Computed values

We ran HSE06 (partly with r²SCAN force constants) + T-matrix and Boltzmann transport on N$_\text{i}$ in 4H-silicon carbide (4H polytype, neutral, 1 unpaired electron, 1e20 defects/cm³, averaged over directions) (remark: the same calculation in r2SCAN missed its lab check; leaves out scattering by the defect's spin or reorientation; from a small supercell, whose images affect the defect strongly) and found that its lattice thermal conductivity suppression (1 − κ$_L$/κ$_L$,0) at 300 K is 49 % and its additional thermal resistivity at 300 K is 2.0 m K/kW.